Calculated properties

Within DD-RSH-CAM, an As-on-O substitution (As_O) in bixbyite dysprosium oxide is found to have a shortest As–Dy separation, defect charge -1 of 2.54 Å and an As off-site displacement, q = -1 of 0.73 Å.
Within HSE06 (partly with r2SCAN force constants) + T-matrix and Boltzmann transport, a W interstitial defect (W_i) in diamond cubic silicon (space group Fd-3m) (electrically neutral) (remark: the same calculation in r2SCAN missed its lab check; from a small supercell, whose images affect the defect strongly) is found to have a lattice contribution to the thermal conductivity at 300 K with 1 × 10¹⁷ defects per cm³ of 172 W/(m·K), a lattice thermal conductivity κL (300 K, 1e18 defects/cm³) of 162 W/(m·K), a κph (T = 300 K, n_def = 1 × 10¹⁹ cm⁻³) of 116 W/(m·K) and a κL at 300 K with 1 × 10²⁰ defects/cm³ of 48.7 W/(m·K).
Within HSE06, a substitutional fluorine impurity (F_O) in an amorphous oxide of In and Ga in the atomic ratio 3:1 (mean of 3 sites, coordination of the replaced O: 1 In + 2 Ga) (remark: a learned potential made the glass; not checked against measurements) is found to have an energy change on filling the oxygen vacancy from ½F2 (charge +2 before and +1 after, Fermi level at the conduction band edge, negative if favourable) of -3.85 eV.
An S atom (bonded to H and C, and to 2 Ru of the surface) of intact adsorbed EtSH on bare Ru(0001) (coverage 0.99 per nm²) was studied in r2SCAN ΔSCF on r2SCAN+rVV10 geometries (remark: not checked against measurements; at best metastable, as a reacted form is lower), where its core-level S 2p3/2 binding-energy shift (relative to S bonded to H and C in gaseous EtSH, after adding the adsorbate-free surface's work function) equals -0.06 eV, its initial-state part of the S 2p3/2 shift (relative to S bonded to H and C in gaseous EtSH, after adding the adsorbate-free surface's work function) equals 3.32 eV and its final-state (screening) part of the S 2p3/2 shift (relative to S bonded to H and C in gaseous EtSH, after adding the adsorbate-free surface's work function) equals -3.38 eV.
Within r2SCAN, Er-doped monoclinic ZrO2 (P21/c) with Er on 6.25% of cation sites and charge-compensating vacancies on 1.56% of O sites (zero stress, one Zr30Er2O63 special quasirandom structure (SQS)) (remark: not checked against measurements) is found to have a mean electronic dielectric constant of 4.76.
A freestanding (111) thin film (t = 1.86 nm) of copper (Cu) (space group Fm-3m) (9 atomic planes, ordered array of 9 O adatoms per nm² on the upper surface) was studied in PBEsol on rescaled r2SCAN geometries (remark: functionals differ widely on its moments), where its highest atom-resolved magnetic moment equals 0.00 μB.
Cl-precovered Rh(111) (4.0 Cl per nm²) with adsorbed BH2 (periodic surface cell of 1.01 square nanometres) was studied in optB88-vdW//rev-vdW-DF2 (remark: the same calculation in rev-vdW-DF2 missed its lab check on clean surfaces), where its formation energy relative to BH3(g) and H2(g) equals -1.89 eV and its shift in adsorption energy vs. the clean surface (positive if weaker) equals 0.22 eV.
one Re atom on a perfect, vacancy-free 1T-SnS2 ML sheet (freestanding) was studied in RPBE on r2SCAN+rVV10 geometries (remark: the same calculation in r2SCAN+rVV10 missed its lab check; may not be converged; a second code binds it more weakly), where its adsorption energy at the most stable site, relative to the isolated atom (positive = bound) equals 6.80 eV and its saddle-point energy for permeation relative to the free atom equals -2.92 eV.
Within r2SCAN, an O atom (bonded to 1 In, 1 Ga and 1 Zn; to 1 In, 1 Ga and 2 Zn without the defect; 3.10 Å from the defect) at an O vacancy holding one H (charge -1; as H on metal; the missing O was bonded to 1 In and 2 Zn; nearest metals Zn at 1.2 Å, In at 1.9 Å, Zn at 2.1 Å, Ga at 3.1 Å and Zn at 3.7 Å) in low-density amorphous InGaZnO4 (5.53 g/cm³) (remark: such values missed their lab check; a learned potential made the glass; metals trap two of the electrons, and in HSE06 such forms are almost never as stable as charge +1; includes a lasting rearrangement of the glass) is found to have a C_Q(¹⁷O) of 4.00 MHz and a η (EFG) of 0.78.
Within scalar-relativistic r2SCAN, a two-atom system of uncharged Be and Te in free space (lowest electronic state found, head-on collision, vs. center-of-mass energy) (remark: not checked against measurements) is found to have a r_min(E = 1000 eV) of 0.3746 Å and a r_min(E = 3000 eV) of 0.2333 Å.
A C atom (in C2H5; bonded to 2 H and C, and to Ir of the surface) of reacted ZnEt2 (split into C2H5Zn (on Ir) and C2H5 (on Ir)) on Ir(111) with a quarter monolayer of O adsorbed at fcc hollows in a (2×2) pattern (coverage = 0.98/nm2) was studied in PBEsol ΔSCF on r2SCAN+rVV10 geometries (remark: not checked against measurements; other products may be lower), where its core-level C 1s binding-energy shift (relative to C bonded to 2 H, C and Zn in gaseous ZnEt2, after adding the adsorbate-free surface's work function) equals -0.99 eV.
Within r2SCAN, an O atom (bonded to 1 In, 1 Ga and 1 Zn; 2.50 Å from the defect) at interstitial H (charge +1; as a hydroxyl; nearest metals Zn at 2.2 Å, Ga at 2.5 Å, In at 2.6 Å, In at 2.9 Å and In at 2.9 Å) in amorphous InGaZnO_x (In/Ga/Zn molar ratio 3/1/2) (remark: such values missed their lab check; a learned potential made the glass) is found to have a C_Q(¹⁷O) of 5.12 MHz and a η (EFG) of 0.61.
O-vacancy defect near the interface between Si4O5N2 and Si(001) (0.3 Å into the amorphous Si4O5N2 from interface 1, total charge 0, reaction: Si-Si + NH3 → Si-NH2 + H-Si) was studied in RPBE (remark: one path at one site in one model; an end point may not be fully relaxed; not checked against measurements), where its energy of reaction (final minus initial state) equals -0.34 eV.
Within r2SCAN+rVV10, a C atom (in C7H15N2, which has no bond to the surface; bonded to H and 2 C) of reacted N,N'-dimethyl-2,4-pentanediimine (enamine) (turned into C7H15N2 (with H from the slab, with no bond to the surface)) on (101) surface of α-cristobalite SiO2 with a single-silanol density of 4.9 nm⁻² (coverage = 0.61/nm2) (remark: other products may be lower) is found to have a carbon–hydrogen bond length of 1.08 Å, a shortest C–C bond of 1.39 Å, a longest C–C bond of 1.41 Å and a vertical distance above the highest heavy atom of the adsorbate-free surface of 1.7 Å.
A surface Mo atom (bonded to 10 Mo, and to O, C and Cu of the adsorbate; level with the adsorbate-free surface's top heavy atom) beside the adsorbed product of the step Cu(acac)2 → Cu(acac)* + acac* on clean Mo(110) (coverage = 0.89/nm2) was studied in RPBE ΔSCF on r2SCAN+rVV10 geometries (remark: its lab check passed, but had no case like this; the product may have lower forms), where its Mo 3d5/2 BE (vs. EF, one-point calibration to experiment) equals 227.94 eV and its Mo 3d5/2 core-level shift with respect to the substrate line equals 0.04 eV.
an isolated pair of neutral Cr and Mn atoms (lowest electronic state found, relative to the separate atoms) was studied in scalar-relativistic PBE0 (remark: not checked against measurements), where its interaction energy at a separation of 1.1 Å equals 28.74 eV, its interaction energy at a separation of 1.2 Å equals 15.77 eV, its interaction energy at a separation of 1.3 Å equals 8.864 eV, its interaction energy at a separation of 1.4 Å equals 5.411 eV, its interaction energy at a separation of 1.5 Å equals 3.697 eV and its interaction energy at a separation of 1.6 Å equals 2.829 eV.
Within DD-PBE0, H interstitial in amorphous In-Ga-Zn-O (In:Ga:Zn = 1:3:6) (154-atom supercell, sample 2) (remark: a learned potential made the glass; the activation energy is too high, to judge by measurements) is found to have a long-range migration barrier from the lowest-energy site, charge state +1 of 1.30 eV.
Within HSE06 on r2SCAN geometries, a Zn atom (bonded to 5 O; 3.71 Å from the defect) at an O vacancy (charge 0; the missing O was bonded to 2 Ga and 1 Zn; nearest metals Ga at 1.4 Å, Ga at 1.6 Å, Zn at 1.7 Å, Ga at 3.1 Å and Ga at 3.5 Å) in amorphous InGaZnO_x (In/Ga/Zn molar ratio 1/1/4) (remark: such values missed their lab check; a learned potential made the glass) is found to have a nuclear quadrupole coupling constant C_Q of ⁶⁷Zn of 14.4 MHz.
Within scalar-relativistic MP2, an isolated pair of neutral Cr and Bi atoms (lowest electronic state found, relative to the separate atoms) (remark: not checked against measurements; lacks spin-orbit coupling, which matters here; less sure, as one determinant describes the pair poorly) is found to have an interaction energy at a separation of 1.2 Å of 89.12 eV.
Within r2SCAN-D4/SMD//B3LYP-D4, the aqueous cleavage of the Si-Si bond of SiH2(SiH3)-SiH3 (a cluster model of silicon) by HF with acetic acid (3 further explicit waters, etchant at 1 mol/L, its parts already together, associative path) (remark: this method missed its lab check; the change with temperature is unreliable) is found to have a per-bond log10 TST rate (rate in s⁻¹) for 1 M preassociated etchant at T = 80 °C of -3.6.
The band of the Si-N stretch of N bonded to Hf and two Si (mixed with the Hf-N stretch of N bonded to Hf and two Si; skeletal bend at Si bonded to four N; one mode per cell) at the reacting site after the step Hf(NEtMe)4 → Hf(NEtMe)3* + NEtMe* on pristine β-Si3N4(0001) (slab model with a cell area of 1.5 nm²) was studied in PBEsol (remark: not checked against measurements; the product may have lower forms; less sure, as it couples to atoms that were held; rough, from few k-points), where its IIR per cell (in-plane, x + y) equals 570 km/mol.
Mo/N-terminated β-Mo2N(001) with an adsorbed layer of CH3 (periodic surface cell of 1.08 square nanometres) was studied in optB88-vdW//rev-vdW-DF2 (remark: not checked against measurements), where its average binding energy per adsorbate at 9.3 per nm², with negative meaning bound equals -2.11 eV and its average binding energy per adsorbate at 11.1 per nm², with negative meaning bound equals -1.76 eV.
a two-atom system of uncharged Na and Ta in free space (lowest state found, referenced to the free atoms) was studied in scalar-relativistic ωB97M-V (remark: not checked against measurements; lacks spin-orbit coupling, which matters here), where its interaction energy at a separation of 0.9 Å equals 140.7 eV, its interaction energy at a separation of 1 Å equals 92.98 eV, its interaction energy at a separation of 1.1 Å equals 62.55 eV, its interaction energy at a separation of 1.2 Å equals 41.79 eV, its interaction energy at a separation of 1.3 Å equals 27.64 eV and its interaction energy at a separation of 1.4 Å equals 18.46 eV.
The ligand transfer F* + AlH(CH3)2 → H* + AlF(CH3)2, which hands H to a top Hf atom (originally bonded to 5 F and 1 O) on a-HfO2 with 6.7 F/nm² (in-plane supercell area: 1.19 nm2) was studied in transition-state theory on HSE06-D3(BJ)//r2SCAN+rVV10 (remark: r2SCAN+rVV10 missed its lab check on barriers; a higher saddle may lie on the way; a lower path may exist; one patch of a glass that a learned potential made; the barrier may be largely the molecule's release from another site; the products lie above the transition state; the surface is metastable, as it has a lower form), where its log10 of the first-order rate constant in s⁻¹ for reaction of the adsorbed reactant at 150 °C equals -4.4, its log10 of the first-order rate constant in s⁻¹ for reaction of the adsorbed reactant at 250 °C equals -1.3 and its log10 of the first-order rate constant in s⁻¹ for reaction of the adsorbed reactant at 350 °C equals 0.8.